DFT results

1. BaRhIn2 [Cmcm, No. 63]: Meep, on r2SCAN contrast for dense lines and spaces on the mask 94.4 %, best focus (BF) difference between two pitches on the photomask 10.6 nm
2. SrAu8Bi3 [R3m, No. 160]: Meep, on r2SCAN+rVV10 contrast for dense lines and spaces on the mask 93.6 %, best focus (BF) difference between two pitches on the photomask 10.9 nm
3. Mg3Pd4Au [Pmmm, No. 47]: Meep, on r2SCAN contrast for dense lines and spaces on the mask 95.7 %, best focus (BF) difference between two pitches on the photomask 11.1 nm
4. Fe3Co4Ge [P4/mmm]: Meep, on r2SCAN contrast for dense lines and spaces on the mask 96.3 %, best focus (BF) difference between two pitches on the photomask 5.9 nm
5. Sc3Pd5 [Cmmm, No. 65]: Meep, on r2SCAN contrast for dense lines and spaces on the mask 92.3 %, best focus (BF) difference between two pitches on the photomask 13.3 nm
6. LaPtIn4 [Cmcm, No. 63]: Meep, on r2SCAN contrast for dense lines and spaces on the mask 93.2 %, best focus (BF) difference between two pitches on the photomask 14.0 nm
7. NaIr2GaAs [P4/nmm]: Meep, on r2SCAN contrast for dense lines and spaces on the mask 97.7 %, best focus (BF) difference between two pitches on the photomask 6.7 nm
8. Mn4Ir7Ge6 [Im-3m, No. 229]: Meep, on r2SCAN contrast for dense lines and spaces on the mask 97.1 %, best focus (BF) difference between two pitches on the photomask 5.7 nm
9. Ho2W2C3 [C2/m]: Meep, on r2SCAN contrast for dense lines and spaces on the mask 96.5 %, best focus (BF) difference between two pitches on the photomask 5.7 nm
10. Hg2Tl7 [P-3m1]: Meep, on r2SCAN contrast for dense lines and spaces on the mask 94.6 %, best focus (BF) difference between two pitches on the photomask 19.0 nm
11. NiAs-type BeTe [P63/mmc]: Meep, on r2SCAN contrast for dense lines and spaces on the mask 90.9 %, best focus (BF) difference between two pitches on the photomask 12.0 nm